Computed values

| Compound | Symmetry | Functional | Calculated Eg^dir [eV] | Calculated Eg^SOC [eV] |
|---|---|---|---|---|
| Ta4Pt5Ge5 | I-4 | HSE06 | 2.01 | 1.64 |